We ran PBEsol+DMFT on monoclinic Ba2Co3IrCu2 (space group Pm) and found that its max. long-lived d moment (PM state) is 1.008 μB, its largest instantaneous d-electron local moment is 1.635 μB and its mass enhancement factor is 2.656.
We ran r²SCAN on monoclinic Ag2Pb2S3 (space group C2/m) and found that its directional harmonic mean hole mass ⟨1/mh*⟩⁻¹ is 0.512 m₀.
When cubic NbVRe2 (space group Fm-3m) is calculated with r²SCAN, the electronic mean free path ℓ at 300 K is 18.98 nm.
We ran MACE-MPA-0 (machine-learned potential) on trigonal TlGa3Al2P6 (space group P3m1) and found that its lowest zone-center optical phonon frequency (negative if imaginary) is 34.91 cm-1.